First-principles data

[PET-OMAD-S (machine-learned potential)] In4AsN3 (Pm-3m) (remark: doubtful: the cell and its end members may not have kept one structure): enthalpy of mixing ΔH_mix from the Fm-3m end members InN and InAs = 404.7 meV/atom
[DFT-PBEsol] In2AsN (P4/mmm): enthalpy of mixing ΔH_mix from the Fm-3m end members InN and InAs = 433.5 meV/atom